We ran TASK on Sn replacing Ga near the interface of an amorphous Al2O3 layer on amorphous InGa3Zn2O8 (within a-InGa3Zn2O8, 6.3 Å beyond interface 1, first shell of 4 O) (remark: one site in one model; shallow levels aren't counted) and found that its stable charge state across the a-InGa3Zn2O8 band gap is 1 e.